{"compound": "NbTa3Si4", "space_group": "Pmmm, #47", "method": "DFT (LDA)", "remark": "doubtful: it includes the strain energy of another functional's geometry", "E_form [eV per atom]": -0.31}
{"compound": "GeMoO5", "space_group": "Pmn2_1, #31", "system": "+1.5% uniaxial strain along [010]", "method": "DFT-PBEsol", "lattice parameter a [Å]": 3.702, "b-axis lattice constant [Å]": 3.741, "unit-cell edge length c [Å]": 12.50, "calculated density [g/cm^3]": 4.770, "nearest-neighbor distance averaged over all atoms [Å]": 1.839, "shortest Ge–neighbor distance in the first coordination shell [Å]": 1.862}